DFT results

Within BEEF-vdW, substitutional Mg on the Zn site (Mg_Zn) in Pt6ScZn [P4/mmm, #123] (1 out of 4) is found to have a substitution energy E_sub of -0.96 eV.